First-principles data

cubic SrPdAg$_4$ (F$\bar{4}$3m) by optB88-vdW (remark: doubtful: the average over energy may be far from the value at the Fermi level itself, and can even change the other way) -> electronic density of states near the Fermi level (within about 0.4 eV) 0.293 states/eV per atom
Ge4Sn5SiC6 (Cm) by PBEsol+D3(BJ) -> electronic density of states near the Fermi level (within about 0.4 eV) 0.095 states/eV per atom
trigonal AuIn$_2$ (P31m), palladium substituting for gold (site 1 of 2), site fraction 1/9 by HSE06 hybrid DFT -> electronic density of states near the Fermi level (within about 0.4 eV) 0.337 states/eV per atom
trigonal Pb$_2$CdSeTe$_2$ (P3m1), neutral cadmium on the tellurium site (next to 6 Pb), 24-atom host supercell, chemical potentials taken from the elemental phases by rSCAN (remark: doubtful: it includes the strain energy of another functional's geometry) -> energy of formation 2.45 eV
Zn3Ga5 (R-3m), Cd substituting for Zn, 1 in 12 by HSE12s -> electronic density of states near the Fermi level (within about 0.4 eV) 0.318 states/eV per atom
cubic Ca$_3$LaAu$_4$ (Im$\bar{3}$m), neutral gold vacancy, supercell of 32 atoms by r2SCAN meta-GGA -> electronic density of states near the Fermi level (within about 0.4 eV) 0.654 states/eV per atom
monoclinic Tl$_2$HgSe$_2$ (P2$_1$/c), neutral selenium vacancy, 30-atom host supercell, chemical potentials taken from the elemental phases by PET-OMat-S (machine-learned potential) -> energy of formation 0.84 eV
monoclinic Cd$_2$SnO$_4$ (C2/m), neutral cadmium vacancy, supercell of 28 atoms by HSE06 hybrid DFT -> computed E$_{LUMO}$ − E$_{HOMO}$ 0.343 eV, total spin magnetic moment of the cell 2 μB, largest on-site spin moment 0.630 μB
In5GaP3As3 (Cm), neutral F interstitial, 36-atom cell, from the pure elements by HSE06 hybrid DFT (remark: doubtful: it includes the strain energy of another functional's geometry) -> energy of formation -1.63 eV
monoclinic TiHf$_2$PtSe$_8$ (P2/m) by rev-vdW-DF2 -> electronic density of states near the Fermi level (within about 0.4 eV) 0.267 states/eV per atom
VNbO4 (Cmm2) by HISS (remark: doubtful) -> computed band-gap energy 1.09 eV
orthorhombic ordered In$_{0.125}$Ga$_{0.25}$Al$_{0.625}$N (C222), neutral hydrogen interstitial defect, supercell of 32 atoms by DFT (PBEsol) -> reflectance (589 nm) 12.32 %, optical constant n at 589 nm 2.078, extinction coefficient k at 589 nm 0.081, optical constant n at 193 nm 2.699, extinction coefficient k at 193 nm 1.367